DFT-r2SCAN run on Ag at the bcc Mo Σ17 (530)[001] symmetric tilt grain boundary, energetically preferred site, 0.87 nm² of boundary area per solute atom finished: r_min(Ag–Mo) measured from the solute = 2.74 angstrom, net Bader charge of the Ag solute = -0.54 e, Voronoi polyhedral volume of the Ag solute atom = 17.8 Å3